Simulation summary

When the reaction GeH4(g) → GeH3* + H* (dissociative adsorption) at two bonded surface atoms (bare Ge and bare Ge) on otherwise H-covered Ge(110) (1.36 nm² cell) is calculated with transition-state theory on HSE06-D3(BJ)//r2SCAN+rVV10 (remark: r2SCAN+rVV10 missed its lab check on barriers), the log10 of the rate in s⁻¹ per unoccupied site for gas-phase reactant at 1 Torr crossing the barrier at 300 °C is -0.9, the log10 of the rate in s⁻¹ per unoccupied site for gas-phase reactant at 1 Torr crossing the barrier at 400 °C is -0.3, the log10 of the rate in s⁻¹ per unoccupied site for gas-phase reactant at 1 Torr crossing the barrier at 500 °C is 0.1, the log10 k$_{ads}$→TS (k in s⁻¹) at 300 °C is 4.9, the log10 k$_{ads}$→TS (k in s⁻¹) at 400 °C is 5.9 and the log10 k$_{ads}$→TS (k in s⁻¹) at 500 °C is 6.7.
We ran r2SCAN on HSE06 geometries on P$_{Si}$ in α-quartz SiO$_2$ (P3$_2$21, no. 154) (charge 0, spin 1/2, about C2 symmetry, nucleus: Si with 4 O at 1.61 Å, 4.63 Å from the atom with the most spin) (remark: this charge is never the stable one; the isotropic part lacks core polarization) and found that its isotropic HFCC of ²⁹Si is -0.13 MHz and its axial spin-dipolar term b of the ²⁹Si A-tensor (A∥ = a$_{iso}$ + 2b) is -0.21 MHz.